DFT results

clean NiSi(010) surface (indexed in Pnma with b as the shortest axis), surface Si atom (bonded to 4 Ni and Si, and to S of the adsorbate; level with the adsorbate-free surface's top heavy atom; one of 2 alike) beside adsorbed atomic S, coverage 0.89 × 10¹⁴ cm⁻² by r2SCAN+rVV10 (remark: the thin slab distorts; the surface is metastable, as it has a lower form; a bond of the surface opens) -> shortest Si–Ni bond length 2.27 Å, longest Si–Ni bond 2.39 Å, Si-Si bond distance 2.55 Å, d(Si–S_ads) 2.24 Å